DFT results

Calculations on Mg5Se2Te3 in C2/m (+1.12% shear strain between [100] and [010]) with GGA-PBE yield a mean distance to the nearest neighbour of 2.798 Å, a shortest distance from Mg to its first shell of neighbours of 2.719 Å and a longest distance from Mg to its first shell of neighbours of 3.059 Å. With GGA-PBE, we obtain for hexagonal Se1 Te1 V1 in P6̄m2 (in the MoSeTe lattice) a net magnetic moment of 0.31 μB/atom. Calculations on rhombohedral Al10 Co1 Ta1 in R3̄ (biaxially strained by -0.8% in the (0001) plane) with GGA-PBEsol yield a volume of 15.0 Å³/atom. With GGA-PBEsol, we obtain for hexagonal Hf2 P1 in P6̄2m (biaxially strained by -3% in the (0001) plane) (remark: doubtful) a density of states within about 0.2 eV of the Fermi level of 0.458 states/eV per atom. Calculations on ZrVSiGe in Pmm2 (-1.2% biaxial strain in the (001) plane) with GGA-PBE yield a volume of 16.4 Å³/atom. Calculations on Al2AsP in P-4m2 with GGA-PBE yield a calculated smallest direct gap of 1.491 eV. Calculations on GeBi2Sb2Te7 in P-3m1 with PW91 (remark: doubtful: it includes the strain energy of another functional's geometry) yield a formation energy of -0.16 eV/atom. Calculations on cubic O6 Pb1 Sn1 Ti2 in Fm3̄m with PET-OMat-S (machine-learned potential) yield a shear modulus (Hill average) of 86.02 GPa, a Young's modulus (Hill average) of 220.6 GPa, an elastic constant C11 of 276.7 GPa, an elastic constant C12 of 114.9 GPa, an elastic constant C44 of 89.62 GPa and a Poisson's ratio (Hill average) of 0.282.